Computed values

* methyl-terminated amorphous SiO2 with residual OH (2.8 Si-CH3 and 1.4 OH per nm²), a model of SiOCH, MoO2Cl2 adsorbed on a full inhibitor layer of butylphosphonic acid (bound by BuPO3H2 + OH* → PC4H10O3* + H2O; 0.7 per nm²), 1.45 nm² cell: transition-state theory on HSE06-D3(BJ)//r2SCAN+rVV10 (remark: not checked against measurements; one patch of a glass that a learned potential made; the slab may have a lower form; with estimated vibrations) E_a(molecular desorption, 400 °C) in the Arrhenius rate law 0.95 eV, 250 °C rate constant for desorption as the intact molecule, as log10(k/s⁻¹) 8.1, 400 °C rate constant for desorption as the intact molecule, as log10(k/s⁻¹) 10.2, 550 °C rate constant for desorption as the intact molecule, as log10(k/s⁻¹) 11.5
* W(110) (clean surface), MoCl5 adsorbed on a full inhibitor layer of ethanol (bound by EtOH → C2H5O* + ½ H2; 6.7 per nm²), less one molecule per cell,, 1.48 nm² cell: transition-state theory on optB88-vdW//r2SCAN+rVV10 (remark: not checked against measurements; each molecule is taken to wait as the bound ion; it binds more strongly between the inhibitors; the adsorbed precursor is ionized, so this holds only at about one per cell; the reference layer relaxed to a lower form; with estimated vibrations) E_a(molecular desorption, 400 °C) in the Arrhenius rate law 1.85 eV, 250 °C rate constant for desorption as the intact molecule, as log10(k/s⁻¹) -1.0, 400 °C rate constant for desorption as the intact molecule, as log10(k/s⁻¹) 3.0, 550 °C rate constant for desorption as the intact molecule, as log10(k/s⁻¹) 5.5
* Ru(0001) (clean surface), MoCl5 adsorbed, 1.01 nm² cell: transition-state theory on rev-vdW-DF2//r2SCAN+rVV10 (remark: this method missed its lab check on desorption) E_a(molecular desorption, 250 °C) in the Arrhenius rate law 5.12 eV, 150 °C rate constant for desorption as the intact molecule, as log10(k/s⁻¹) -42.6, 250 °C rate constant for desorption as the intact molecule, as log10(k/s⁻¹) -30.9, 350 °C rate constant for desorption as the intact molecule, as log10(k/s⁻¹) -23.0, 450 °C rate constant for desorption as the intact molecule, as log10(k/s⁻¹) -17.3
* amorphous Si3N4 with surface densities of 4.3 NH2 and 4.3 NH per nm², RuO4 adsorbed on a full inhibitor layer of CF3COOH (bound by CF3COOH + NH2* → C2O2F3* + NH3; 3.4 per nm²), 1.16 nm² cell: transition-state theory on r2SCAN+rVV10 (remark: not checked against measurements; one patch of a glass that a learned potential made; the slab has a lower form; with estimated vibrations) E_a(molecular desorption, 250 °C) in the Arrhenius rate law 0.50 eV, log10 of the pre-exponential for desorption of the adsorbed molecule without reaction, in s⁻¹, at 250 °C 15.4, 150 °C rate constant for desorption as the intact molecule, as log10(k/s⁻¹) 9.4, 250 °C rate constant for desorption as the intact molecule, as log10(k/s⁻¹) 10.6, 350 °C rate constant for desorption as the intact molecule, as log10(k/s⁻¹) 11.4